Simulation summary

amorphous ternary oxide containing indium and zinc in a mole ratio of 1 to 2, O atom (neighbours Zn at 1.90 Å (which has 2 O), Zn at 2.00 Å (4 O), Zn at 2.07 Å (4 O), In at 2.12 Å (5 O); 2.78 Å from the defect) at an O vacancy holding one H (charge 0; as H on metal; the missing O was bonded to 1 In and 3 Zn; nearest metals Zn at 2.0 Å, Zn at 2.3 Å, Zn at 2.3 Å, In at 2.4 Å and Zn at 2.7 Å) | r2SCAN (remark: a learned potential made the glass; it may ionize in a larger cell; this form is never the stable one in HSE06) | net s spin on the atom (in its PAW sphere) 0.008 electrons | net p spin on the atom (in its PAW sphere) 0.071 electrons
amorphous ternary oxide containing gallium and zinc in a mole ratio of 2 to 1, Ga atom (neighbours O at 1.87, 1.88 and 1.93 Å; nearest metal Zn at 2.83 Å; 1.86 Å from the defect) with the most spin in its sphere at an O vacancy (charge +1; the missing O was bonded to 2 Ga and 1 Zn; nearest metals Ga at 1.9 Å, Zn at 2.2 Å, Ga at 2.7 Å, Ga at 3.1 Å and Ga at 3.3 Å) | LAK on r2SCAN geometries (remark: a learned potential made the glass; this form is never the stable one in HSE06) | net s spin on the atom (in its PAW sphere) 0.150 electrons | net p spin on the atom (in its PAW sphere) 0.106 electrons | net d spin on the atom (in its PAW sphere) 0.001 electrons
amorphous InGaZnO4 of low density (5.24 g/cm³), O atom (neighbours Zn at 1.98 Å (which has 4 O), Zn at 1.99 Å (4 O), In at 2.20 Å (3 O), In at 2.30 Å (6 O); 5.43 Å from the defect) at an O vacancy holding one H (charge 0; as H on metal; the missing O was bonded to 2 Ga and 1 Zn; nearest metals Zn at 1.8 Å, Ga at 2.0 Å, Ga at 2.8 Å, Ga at 3.7 Å and Ga at 4.0 Å) | LAK on r2SCAN geometries (remark: a learned potential made the glass; this form is never the stable one in HSE06) | net s spin on the atom (in its PAW sphere) 0.008 electrons | net p spin on the atom (in its PAW sphere) 0.062 electrons
amorphous ternary oxide containing indium and gallium in a mole ratio of 3 to 1, Ga atom (neighbours O at 1.82, 1.82 and 1.95 Å; nearest metal In at 3.05 Å; 1.74 Å from the defect) with the most spin in its sphere at an O vacancy (charge +1; the missing O was bonded to 2 In and 1 Ga; nearest metals Ga at 1.7 Å, In at 2.3 Å, In at 2.4 Å, In at 3.1 Å and Ga at 3.5 Å) | LAK on r2SCAN geometries (remark: a learned potential made the glass; this form is never the stable one in HSE06) | net s spin on the atom (in its PAW sphere) 0.093 electrons | net p spin on the atom (in its PAW sphere) 0.107 electrons | net d spin on the atom (in its PAW sphere) 0.006 electrons
non-crystalline In–Ga–Zn oxide with [In]:[Ga]:[Zn] = 1:1:2, In atom (neighbours O at 2.07, 2.11, 2.14, 2.15 and 2.35 Å; nearest metal Zn at 3.04 Å; 4.22 Å from the defect) at an O vacancy holding one H (charge 0; as H on metal; the missing O was bonded to 1 In, 1 Ga and 1 Zn; nearest metals In at 2.0 Å, Zn at 2.2 Å, Ga at 2.4 Å, Zn at 3.1 Å and Zn at 3.2 Å) | HSE06 on r2SCAN geometries (remark: a learned potential made the glass; it may ionize in a larger cell; this form is never the stable one in HSE06) | net s spin on the atom (in its PAW sphere) 0.005 electrons | net p spin on the atom (in its PAW sphere) 0.003 electrons | net d spin on the atom (in its PAW sphere) 0.002 electrons
amorphous ternary oxide containing indium and gallium in a mole ratio of 1 to 2, In atom (neighbours O at 2.05, 2.10, 2.12, 2.19 and 2.28 Å; nearest metal Ga at 3.05 Å; 2.29 Å from the defect) at an O vacancy with one H 3.7 Å away (charge 0; as H on metal; the missing O was bonded to 3 Ga; the metals nearest to the vacant site are Ga at 1.7 Å, In at 2.2 Å, In at 2.3 Å, In at 3.0 Å and Ga at 3.4 Å) | r2SCAN (remark: a learned potential made the glass; this form is never the stable one in HSE06) | net s spin on the atom (in its PAW sphere) 0.006 electrons | net p spin on the atom (in its PAW sphere) 0.005 electrons | net d spin on the atom (in its PAW sphere) 0.005 electrons
non-crystalline In–Ga–Zn oxide with [In]:[Ga]:[Zn] = 1:3:2, H atom (neighbours Ga at 1.55 Å (which has 3 O); nearest O at 2.48 and 2.49 Å) at an O vacancy with one H 3.9 Å away (charge 0; as H on metal; the missing O was bonded to 2 Ga and 1 Zn; the metals nearest to the vacant site are Zn at 1.4 Å, Ga at 1.9 Å, Ga at 2.3 Å, Zn at 3.1 Å and Zn at 3.7 Å) | r2SCAN (remark: a learned potential made the glass; this form is never the stable one in HSE06) | net s spin on the atom (in its PAW sphere) 0.000 electrons
non-crystalline In–Ga–Zn oxide with [In]:[Ga]:[Zn] = 1:4:1, Ga atom (neighbours O at 1.90, 1.92, 1.97 and 2.07 Å; nearest metal In at 3.11 Å; 1.79 Å from the defect) with the most spin in its sphere at an O vacancy (charge +1; the missing O was bonded to 3 Ga; nearest metals Ga at 1.8 Å, Ga at 2.1 Å, Ga at 3.0 Å, Zn at 3.1 Å and Ga at 3.5 Å) | r2SCAN (remark: a learned potential made the glass; this form is never the stable one in HSE06) | net s spin on the atom (in its PAW sphere) 0.124 electrons | net p spin on the atom (in its PAW sphere) 0.105 electrons | net d spin on the atom (in its PAW sphere) 0.005 electrons
amorphous ternary oxide containing gallium and zinc in a mole ratio of 5 to 1, Ga atom (neighbours O at 1.84, 1.86, 1.86 and 1.86 Å; nearest metal Ga at 2.75 Å; 4.21 Å from the defect) at an O vacancy with one H 2.3 Å away (charge 0; as H on metal; the missing O was bonded to 3 Ga; the metals nearest to the vacant site are Ga at 1.6 Å, Ga at 1.7 Å, Ga at 1.9 Å, Zn at 3.2 Å and Ga at 3.3 Å) | LAK on r2SCAN geometries (remark: a learned potential made the glass; this form is never the stable one in HSE06) | net s spin on the atom (in its PAW sphere) 0.003 electrons | net p spin on the atom (in its PAW sphere) 0.003 electrons | net d spin on the atom (in its PAW sphere) 0.000 electrons
non-crystalline In–Ga–Zn oxide with [In]:[Ga]:[Zn] = 1:3:6, In atom (neighbours O at 2.06, 2.11, 2.16, 2.17 and 2.33 Å; nearest metal Ga at 3.11 Å; 4.69 Å from the defect) at an O vacancy holding one H (charge 0; as H on metal; the missing O was bonded to 2 Ga and 2 Zn; nearest metals Zn at 2.0 Å, Zn at 2.1 Å, Ga at 2.1 Å, Ga at 2.3 Å and Zn at 3.1 Å) | HSE06 on r2SCAN geometries (remark: a learned potential made the glass; this form is never the stable one in HSE06) | net s spin on the atom (in its PAW sphere) 0.004 electrons | net p spin on the atom (in its PAW sphere) 0.003 electrons | net d spin on the atom (in its PAW sphere) 0.001 electrons
amorphous In-Zn oxide (In:Zn = 2:1), In atom (neighbours O at 2.08, 2.12, 2.13, 2.19 and 2.28 Å; nearest metal In at 3.29 Å; 4.27 Å from the defect) at an O vacancy with one H 2.6 Å away (charge 0; as H on metal; the missing O was bonded to 3 In and 1 Zn; the metals nearest to the vacant site are In at 1.8 Å, Zn at 1.9 Å, In at 2.2 Å, In at 2.7 Å and In at 3.4 Å) | LAK on r2SCAN geometries (remark: a learned potential made the glass; the structure isn't a minimum in HSE06; it may ionize in a larger cell; this form is never the stable one in HSE06) | net s spin on the atom (in its PAW sphere) 0.003 electrons | net p spin on the atom (in its PAW sphere) 0.001 electrons | net d spin on the atom (in its PAW sphere) 0.000 electrons
non-crystalline In–Ga–Zn oxide with [In]:[Ga]:[Zn] = 2:1:3, Zn atom (neighbours O at 1.94, 1.95, 1.97 and 2.06 Å; nearest metal In at 3.06 Å; 2.56 Å from the defect) at an O vacancy with one H 2.1 Å away (charge 0; as H on metal; the missing O was bonded to 2 In, 1 Ga and 1 Zn; the metals nearest to the vacant site are In at 1.7 Å, In at 1.8 Å, Ga at 2.5 Å, Zn at 2.6 Å and Zn at 3.2 Å) | LAK on r2SCAN geometries (remark: a learned potential made the glass; this form is never the stable one in HSE06) | net s spin on the atom (in its PAW sphere) -0.002 electrons | net p spin on the atom (in its PAW sphere) -0.002 electrons | net d spin on the atom (in its PAW sphere) 0.005 electrons
amorphous ternary oxide containing indium and gallium in a mole ratio of 1 to 1, In atom (neighbours O at 2.09, 2.11, 2.11 and 2.14 Å; H at 1.99 Å; nearest metal In at 3.14 Å; 1.99 Å from the defect) at an O vacancy holding one H (charge 0; as H on metal; the missing O was bonded to 1 In and 2 Ga; nearest metals In at 2.1 Å, Ga at 2.1 Å, Ga at 2.2 Å, Ga at 3.1 Å and In at 3.4 Å) | r2SCAN (remark: a learned potential made the glass; this form is never the stable one in HSE06) | net s spin on the atom (in its PAW sphere) 0.003 electrons | net p spin on the atom (in its PAW sphere) 0.004 electrons | net d spin on the atom (in its PAW sphere) 0.003 electrons
amorphous Ga2O3, Ga atom (neighbours O at 1.85, 1.89, 1.90, 1.91 and 2.12 Å; nearest metal Ga at 2.85 Å; 4.37 Å from the defect) at an O vacancy holding one H (charge 0; as H on metal; the missing O was bonded to 3 Ga; nearest metals Ga at 1.5 Å, Ga at 1.7 Å, Ga at 2.7 Å, Ga at 2.8 Å and Ga at 3.4 Å) | LAK on r2SCAN geometries (remark: a learned potential made the glass; this form is never the stable one in HSE06) | net s spin on the atom (in its PAW sphere) 0.003 electrons | net p spin on the atom (in its PAW sphere) 0.004 electrons | net d spin on the atom (in its PAW sphere) 0.001 electrons
non-crystalline In–Ga–Zn oxide with [In]:[Ga]:[Zn] = 1:1:4, Zn atom (neighbours O at 1.91, 1.92, 2.06 and 2.06 Å; nearest metal Ga at 2.86 Å; 6.32 Å from the defect) at an O vacancy holding one H (charge 0; as H on metal; the missing O was bonded to 2 Ga and 2 Zn; nearest metals Ga at 1.8 Å, Zn at 1.8 Å, Zn at 2.5 Å, Ga at 2.6 Å and Zn at 3.3 Å) | HSE06 on r2SCAN geometries (remark: a learned potential made the glass; it may ionize in a larger cell; this form is never the stable one in HSE06) | net s spin on the atom (in its PAW sphere) 0.003 electrons | net p spin on the atom (in its PAW sphere) 0.002 electrons | net d spin on the atom (in its PAW sphere) 0.000 electrons
amorphous ternary oxide containing gallium and zinc in a mole ratio of 1 to 5, Ga atom (neighbours O at 1.85, 1.86 and 1.88 Å; nearest metal Zn at 2.89 Å; 1.75 Å from the defect) with the most spin in its sphere at an O vacancy with one H 2.4 Å away (charge 0; as H on metal; the missing O was bonded to 1 Ga and 3 Zn; the metals nearest to the vacant site are Ga at 1.7 Å, Zn at 2.1 Å, Zn at 2.1 Å, Zn at 2.5 Å and Ga at 3.2 Å) | HSE06 on r2SCAN geometries (remark: a learned potential made the glass; this form is never the stable one in HSE06) | net s spin on the atom (in its PAW sphere) 0.117 electrons | net p spin on the atom (in its PAW sphere) 0.121 electrons | net d spin on the atom (in its PAW sphere) 0.007 electrons
amorphous ternary oxide containing gallium and zinc in a mole ratio of 1 to 1, H atom (neighbours Ga at 1.60 Å (which has 3 O), Ga at 2.02 Å (3 O); nearest O at 2.60 and 2.70 Å) at an O vacancy holding one H (charge 0; as H on metal; the missing O was bonded to 2 Ga and 2 Zn; nearest metals Ga at 1.7 Å, Ga at 1.9 Å, Zn at 2.2 Å, Zn at 2.4 Å and Zn at 3.5 Å) | HSE06 on r2SCAN geometries (remark: a learned potential made the glass; this form is never the stable one in HSE06) | net s spin on the atom (in its PAW sphere) 0.017 electrons
amorphous ternary oxide containing indium and gallium in a mole ratio of 1 to 5, O atom (neighbours Ga at 1.87 Å (which has 3 O), In at 2.13 Å (5 O), Ga at 2.15 Å (5 O), In at 2.23 Å (5 O); 3.27 Å from the defect) at an O vacancy holding one H (charge 0; as H on metal; the missing O was bonded to 1 In and 2 Ga; nearest metals Ga at 1.7 Å, In at 1.9 Å, Ga at 2.3 Å, Ga at 3.3 Å and In at 3.4 Å) | LAK on r2SCAN geometries (remark: a learned potential made the glass; this form is never the stable one in HSE06) | net s spin on the atom (in its PAW sphere) 0.008 electrons | net p spin on the atom (in its PAW sphere) 0.065 electrons
amorphous In-Ga-Zn oxide (In:Ga:Zn = 4:1:1), In atom (neighbours O at 2.07, 2.08, 2.16, 2.18, 2.51 and 2.60 Å; nearest metal Zn at 3.01 Å; 6.13 Å from the defect) at an O vacancy holding one H (charge 0; as H on metal; the missing O was bonded to 3 In; nearest metals In at 1.9 Å, In at 2.3 Å, In at 2.8 Å, In at 3.1 Å and Ga at 3.1 Å) | LAK on r2SCAN geometries (remark: a learned potential made the glass; the structure isn't a minimum in HSE06; this form is never the stable one in HSE06) | net s spin on the atom (in its PAW sphere) 0.002 electrons | net p spin on the atom (in its PAW sphere) 0.001 electrons | net d spin on the atom (in its PAW sphere) 0.000 electrons